First-principles data

m-HfO2 (111) slab in vacuum (P21/c, 5 cation layers), H2O coverage of 6 per 49 Å² on each side
functional: one-shot HSE06 on r2SCAN+rVV10 orbitals and geometries
remark: this method missed its lab check; some molecules are loosely bound and turn easily; sensitive to the arrangement of H; the k-mesh can miss a band edge
mean bulk-based ionization potential (IP) of the top and bottom surfaces: 6.75 eV